## bare anatase TiO2(101), surface O atom (bonded to 2 Ti, and to Si of the adsorbate; level with the adsorbate-free surface's top heavy atom; one of 2 alike) beside the adsorbed product of the step SiH3* → SiH2* + H* (earlier: SiH3(NiPr2) dissociates at its bond to NiPr2), coverage 0.86 per nm²
r2SCAN on r2SCAN+rVV10 geometries results
remark: the product may have lower forms
ground-state q_Bader(O): -1.44 e
QTAIM charge of O in the presence of the core hole, including the hole's charge: -0.87 e
max–min spread in initial-state O 1s chemical shifts among like atoms: 0.06 eV

## hydroxylated monoclinic ZrO2(-111), with 4.5 bridging OH per nm², O atom (bonded to C, and to Zr of the surface; one of 2 alike) of intact adsorbed CO2, coverage 0.75 per nm²
r2SCAN on r2SCAN+rVV10 geometries results
remark: a bond of the surface opens
ground-state q_Bader(O): -1.25 e
QTAIM charge of O in the presence of the core hole, including the hole's charge: -0.71 e
extra electrons in the adsorbate's Bader volumes with the core hole relative to the ground state (overestimate of charge transfer): 0.34
max–min spread in initial-state O 1s chemical shifts among like atoms: 0.14 eV

## HfZrO4 (Pc), Al on Hf's site next to W on Hf's site, polar orthorhombic phase, Hf and Zr in alternate (001) planes, charge +1
r2SCAN results
net Bader charge of one oxygen atom located 1.0 Å from the centre of the defect: -1.36 e
net Bader charge of one oxygen atom located 1.6 Å from the centre of the defect: -1.15 e
Bader charge on a single O atom at 2.4 Å from the defect centre, the lower of 2 distinct values there: -1.41 e
O QTAIM charge (single atom, 2.4 Å from the defect centre, higher-valued of 2 site types there): -1.25 e
net Bader charge of one oxygen atom located 2.7 Å from the centre of the defect: -1.43 e
net Bader charge of one oxygen atom located 2.8 Å from the centre of the defect: -1.37 e

## low quartz (silicon(IV) oxide), Ge_{Si}-Li_{i} associate, charge state +1
r2SCAN results
net Bader charge of one oxygen atom located 0.8 Å from the centre of the defect: -1.49 e
net Bader charge of one oxygen atom located 2.3 Å from the centre of the defect: -1.45 e
net Bader charge of one silicon atom located 2.3 Å from the centre of the defect: 3.25 e
net Bader charge of one oxygen atom located 2.7 Å from the centre of the defect: -1.45 e
net Bader charge of one oxygen atom located 2.8 Å from the centre of the defect: -1.64 e
net Bader charge of one oxygen atom located 2.9 Å from the centre of the defect: -1.64 e

## alpha-aluminum(III) oxide, Ge_{Al}-Zr_{Al} associate, charge state -2
r2SCAN results
⟨q_Bader⟩ over 3 O atoms at 6.1 Å from the defect centre: -1.67 e

## monoclinic hafnium(IV) oxide, Mg_{Hf}-Ti_{Hf} associate, charge state -2
r2SCAN results
net Bader charge of one oxygen atom located 0.6 Å from the centre of the defect: -1.20 e
net Bader charge of one oxygen atom located 2.3 Å from the centre of the defect: -1.25 e
Bader charge on a single O atom at 2.4 Å from the defect centre, the lower of 2 distinct values there: -1.38 e
O QTAIM charge (single atom, 2.4 Å from the defect centre, higher-valued of 2 site types there): -1.25 e
net Bader charge of one hafnium atom located 2.7 Å from the centre of the defect: 2.64 e
⟨q_Bader⟩ over 3 O atoms at 2.9 Å from the defect centre: -1.33 e

## hydroxylated (0001) slab of hexagonal La2O3 (OH coverage: 10.0 nm⁻²), surface O atom (bonded to O and 5 La; 3.5 Å below the adsorbate-free surface's top heavy atom) beside reacted XeF2 (split into Xe (with no bond to the surface) and 2 × F (on La)), surface concentration Γ = 0.83 nm⁻²
r2SCAN on r2SCAN+rVV10 geometries results
remark: one of several forms of this termination; the surface is metastable, as it has a lower form; other products may be lower; a little less sure, as it converged slowly
QTAIM charge of O in the presence of the core hole, including the hole's charge: -0.45 e